First-principles data

r2SCAN meta-GGA run on Sr2Mg3In2 (C2/m) finished: plasma energy ħω_p = 3.99 eV, rms electron group velocity at EF = 6.03 ×10⁵ m/s, ρ·λ = 20.1 ×10⁻¹⁶ Ω m², lowest free-carrier plasma energy = 3.07 eV, ħω_p (max) = 4.67 eV, ρλ product along the best axis = 15.4 ×10⁻¹⁶ Ω m²
r2SCAN meta-GGA run on La2Pt3InGe4 (P-4m2, No. 115) finished: elastic stiffness C11 = 172 GPa, elastic stiffness C12 = 72.4 GPa, elastic stiffness C13 = 100 GPa, elastic stiffness C33 = 166 GPa, elastic stiffness C66 = 37.3 GPa
r2SCAN meta-GGA run on Nb3Mn8Rh (P3m1) finished: minimum Mn–Mn interatomic distance = 2.42 Å, minimum Nb–Nb interatomic distance = 2.85 Å, distance between the nearest niobium and rhodium atoms = 2.85 Å
r2SCAN with spin–orbit coupling run on ordered CdSe0.2S0.8 (R3m, No. 160) finished: valence-band spin splitting = 0.00 meV, magnitude of the conduction-band spin splitting = 0.00 meV